Calculated properties

With DD-PBE0, we obtain for interstitial H in amorphous In-Ga-Zn oxide (In:Ga:Zn = 2:1:3) (mean over sites, Fermi level at the conduction band minimum, against ½H2) (remark: a learned potential made the glass; not checked against measurements) an E_form, charge state +1 of -0.47 eV and a q = -1 formation energy (hydride-only data for q = -1) of 0.87 eV.
Calculations on D019 Mg₀.₂₅Cd₀.₇₅ (P6₃/mmc, #194) (crystal structure from r2SCAN) with r2SCAN+SOC yield a ballistic-limit conductance per cross-sectional area, current crossing the (0001) plane of 0.567 ×10¹⁵ S/m², a ballistic-limit conductance per cross-sectional area, current crossing the (101̄0) plane of 0.563 ×10¹⁵ S/m², a ballistic-limit conductance per cross-sectional area, current crossing the (112̄0) plane of 0.574 ×10¹⁵ S/m² and a ballistic-limit conductance per cross-sectional area, current crossing the (101̄1) plane of 0.587 ×10¹⁵ S/m².
Calculations on gaseous W(NH2) (name: amidotungsten) with B2GP-PLYP-D3(BJ)//ωB97X-D3(BJ) (remark: a ground state's spin is unsure) yield a ΔE_elec(sextet − quartet) of 0.25 eV.
Calculations on a C atom (in C4H10Al; bonded to 2 H, C and Al; one of 2 alike) of reacted AlEt3 (split into C4H10AlCl (with Cl from the slab, with no bond to the surface) and C2H5 (on Si)) on Si(100)-(2×1):Cl with Cl–Si–Si–Cl dimers (adsorbate coverage of 0.85 per nm²) with r2SCAN ΔSCF on r2SCAN+rVV10 geometries (remark: not checked against measurements; other products may be lower) yield a ΔEB(C 1s) with C bonded to 2 H, C and Al in gas-phase AlEt3 as zero of -1.00 eV, an initial-state part of the C 1s shift (relative to C bonded to 2 H, C and Al in gaseous AlEt3) of 0.22 eV and a final-state (screening) part of the C 1s shift (relative to C bonded to 2 H, C and Al in gaseous AlEt3) of -1.22 eV.
Calculations on the band of the antisymmetric deformation of CH3 bonded to O (6 modes per cell) at the reacting site after the step N-H* + Hf(OMe)4 → N-Hf(OMe)3* + MeOH on β-phase Si₃N₄ (0001) surface with areal densities of 6.0 NH₂/nm² and 6.0 NH/nm² (slab model with a cell area of 1.5 nm²) with rev-vdW-DF2 (remark: such values missed their lab check in r2SCAN+rVV10; the product may have lower forms) yield an intensity-weighted mean harmonic frequency of 1439 1/cm.
With HSE06, we obtain for an O vacancy near the interface of orthorhombic Hf0.5Zr0.5O2(100) on amorphous Al2O3 (0.0 Å into the amorphous Al2O3 from interface 1, at a site bonded to 2 Al + 1 Hf + 1 Zr) (remark: one site in one model) a spin-only total magnetic moment of the supercell, charge state +2 of 0.00 Bohr magnetons and a shortest distance between Al atoms on opposite sides of the vacancy, charge state +2 of 3.05 angstrom.
With HSE06 on r2SCAN geometries, we obtain for an O atom (neighbours Zn at 1.89 Å (which has 3 O), In at 2.18 Å (5 O), In at 2.27 Å (5 O), In at 2.27 Å (5 O); 2.61 Å from the defect) at an O vacancy (charge +2; the missing O was bonded to 2 In and 2 Zn; nearest metals Zn at 2.3 Å, In at 2.6 Å, Zn at 2.8 Å, In at 2.8 Å and Ga at 3.1 Å) in a-In–Ga–Zn–O with cation ratio In:Ga:Zn = 5:1:3 (remark: such values missed their lab check; a learned potential made the glass; includes a lasting rearrangement of the glass) a ¹⁷O NMR quadrupolar coupling parameter C_Q of -2.05 MHz and an EFG asymmetry parameter η of 0.87.
With LC-ωPBE-D3(BJ)/SMD//B3LYP-D4, we obtain for the aqueous-phase reaction [Ga(OH)₃(NH₂)]⁻ + HF → [GaF(OH)₃]⁻ + NH₃ (solutes in molecular (undissociated) form, 1 M in pure water, implicit solvation only) (remark: checked against only a few measurements; the continuum hydrates HF too weakly; continuum solvation is poor at so high a charge) a reaction free energy at 25 °C of -103.4 kJ/mol.
With r²SCAN, we obtain for the fcc Cu(111) / fcc Ir(111) junction (listed from the bottom up, matched at 16:13 surface cells, strained by up to 1.6%, each crystal's close-packed rows turned from the last one's by 14°) (remark: an idealized interface) an interlayer distance between the lower Cu and the upper Ir of 2.26 angstrom and a closest Cu–Ir contact between the copper below and the iridium above of 2.46 angstrom.
Calculations on the reaction In* + 3 F* + 3 Sn(acac)2(g) → In vacancy + In(acac)3(g) + 3 SnF(acac)(g) at a top In atom (originally bonded to 3 O and 3 F) on fluorinated bixbyite In2O3(111), with 3.4 F per nm² (1.78 nm² cell) with rev-vdW-DF2//r2SCAN+rVV10 (remark: r2SCAN+rVV10 missed its lab check on which materials etch) yield a net reaction energy per atom removed of 3.49 eV.
Calculations on an ordered monolayer of the thiol C8H18S (R-SH → RS* + ½ H2, R = octyl) on bare Au(111) substrate (packing density 5.49 molecules/nm², 2 per supercell) with rev-vdW-DF2 (remark: not checked against measurements; without the metal adatoms that real thiolates bind; without the herringbone reconstruction) yield an average reaction energy per adsorbate (uncoated surface and gas as reference, negative = favourable) of -1.02 eV and a reaction energy per unit area relative to the uncoated surface and gas-phase molecules (negative = favorable) of -5.6 eV/nm².
Calculations on Ti migration by the vacancy mechanism in TiB2 (P6/mmm) (self-diffusion) with RPBE on r2SCAN geometries (remark: not checked against measurements; activation energies built on it missed their lab check) yield an Em in the (001) plane of 5.79 eV and an upper bound on the 3D migration barrier of 8.24 eV.
With LDA on rescaled PBEsol geometries, we obtain for the step along [1-11] on the (110) surface of cubic NiAl (Pm3̄m, #221) (non-reconstructed (5 4 1̄) vicinal slab, 1 ML step height, 10.5 Å terrace width) (remark: such dipoles came out smaller than the few measured ones) a step-induced dipole moment μ per edge repeat (μ > 0 lowers the work function) of 0.180 D.
With HSE06, we obtain for N on O's site next to interstitial Cu in α-quartz SiO2 (P3221) (charge -1, spin 1/2, about C1 symmetry, nucleus: O with 2 Si at 1.60 to 1.71 Å, 2.74 Å from the atom with the most spin) (remark: this charge is never the stable one) a ¹⁷O principal hyperfine coupling constant (smallest in magnitude) of -74.4 MHz, a ¹⁷O A-tensor eigenvalue of intermediate magnitude of -75.6 MHz, a largest-magnitude principal value of the ¹⁷O hyperfine tensor of -140 MHz and a core correction A1c to the ¹⁷O Fermi-contact hyperfine coupling of 16.8 MHz.
Calculations on the Na_Ga defect in wurtzite GaN (P6₃mc, #186) with HSE06 yield a maximum stable charge state of 1 e and a lowest value of q among the stable charge states of -2 e.
With LAK on r2SCAN geometries, we obtain for an O atom (bonded to 2 In and 1 Ga at 1.80 to 2.14 Å) in amorphous In-Ga-Zn oxide (In:Ga:Zn = 2:1:1) (defect-free, quenched sample 2) (remark: such values missed their lab check; a learned potential made the glass) a ¹⁷O NMR quadrupolar coupling parameter C_Q of 4.38 MHz.
With r2SCAN+rVV10 on rescaled rev-vdW-DF2 geometries, we obtain for Si* on Al/Co-terminated CoAl(110) (Si coverage 1.5 atoms/nm², lowest-energy site) (remark: the same calculation in rev-vdW-DF2 missed its lab check on pure metals; the slab may have a lower magnetic state; metastable, as a structure with a displaced host atom lies lower) an adsorption energy (Si taken from solid Si, negative if exothermic) of -0.48 eV.
With LAK on r2SCAN geometries, we obtain for a Zn atom (bonded to 5 O at 1.96 to 2.25 Å) in amorphous In-Zn oxide (In:Zn = 1:1) (defect-free, quenched sample 3) (remark: such values missed their lab check; a learned potential made the glass) a ⁶⁷Zn C_Q of -17.5 MHz.
Calculations on tetrakis(dimethylamido)hafnium adsorbed on a full inhibitor layer of iodoethane (bound by EtI → C2H4* + I* + ½ H2; 2.5 per nm²) on clean ruthenium (0001) surface (cell footprint 1.57 nm², gas pressure set to 10 Pa) with transition-state theory on optB88-vdW//r2SCAN+rVV10 (remark: not checked against measurements; with estimated vibrations) yield a log10 of the equilibrium fractional coverage by the intact molecule at 250 °C, ignoring reactions of -5.7.
With LDA, we obtain for polar Pca2₁ ZrO₂ with cation-site fractions of 3.12% La and 3.12% Nb (0 GPa, Zr₃₀LaNbO₆₄ quasirandom supercell, single configuration, single domain, 1-axis on the long axis, 3-axis on the polarization vector as defined from cubic fluorite) (remark: not checked against measurements) a stress-form piezoelectric constant (e33) of -1.94 C m⁻², a stress-form piezoelectric constant (e31) of -1.41 C m⁻², a stress-form piezoelectric constant (e32) of -1.73 C m⁻², a stress-form piezoelectric constant (e15) of -0.19 C m⁻² and a stress-form piezoelectric constant (e24) of 0.82 C m⁻².
With binary-encounter-Bethe (BEB) theory on Hartree-Fock orbitals with an ωB97M-V threshold, we obtain for gaseous MoSCl (name: chlorosulfidomolybdenum) (remark: not checked against measurements; Hartree-Fock's electronic state may differ from DFT's) a maximum total EI cross section of 11.3 Å² and an electron ionization (EI) cross-section peak energy of 67 eV.
With PBEsol, we obtain for HfO₂ in the tetragonal P42/nmc phase with 12.5% gadolinium and 12.5% tantalum substitution on the cation sublattice (fully relaxed, single Hf₂₄Gd₄Ta₄O₆₄ SQS) (remark: not checked against measurements; the tetragonal cell is distorted, and is tetragonal only on average) an orientationally averaged ε∞ of 5.21.
Calculations on the reaction MoF* → Mo* + F* on Mo(110) precovered with 8.9 C per nm² (1.12 nm² cell) with harmonic transition-state theory on rev-vdW-DF2 (remark: this method missed its lab check on clean surfaces' barriers; the surface itself rearranges; the layer rearranges into a higher form than its reference, and a lower one may exist; the layer has a lower arrangement that the search missed; the barrier may be too high, as the path starts above the reactants' lowest state; may include a further rebuilding of the surface; the barrier may be too low, as DFT didn't follow the whole path) yield a log10 kf(200 °C) in s⁻¹ of 2.7, a log10 kf(300 °C) in s⁻¹ of 4.4 and a log10 kf(400 °C) in s⁻¹ of 5.6.
Calculations on an O atom (bonded to 1 In and 2 Ga; 3.07 Å from the defect) at an O vacancy holding one H (charge -1; as H on metal; the missing O was bonded to 1 In, 2 Ga and 1 Zn; nearest metals Zn at 1.5 Å, Ga at 1.8 Å, Ga at 2.1 Å, Zn at 2.6 Å and In at 3.6 Å) in a-In–Ga–Zn–O with cation ratio In:Ga:Zn = 2:3:1 with r²SCAN (remark: not checked against measurements; a learned potential made the glass; metals trap two of the electrons, and in HSE06 such forms are almost never as stable as charge +1; without the cell's charged background, about 0.2 eV higher per unit of positive charge; with the core hole its sign may differ) yield an O 1s XPS binding energy shift (initial-state approximation) referenced to the mean of all O sites in the defect-free film of 0.14 eV and an initial-state chemical shift of the O 1s XPS binding energy from the same atom's defect-free value of -0.10 eV.